{"formula": "KNaLi2Se2", "sg": "P4mm, No. 99", "case": "K_Na^{×} defect, 24-atom simulation cell, with respect to the elemental phases", "xc": "PET-OMat-S (machine-learned potential)", "formation enthalpy [eV]": -0.2}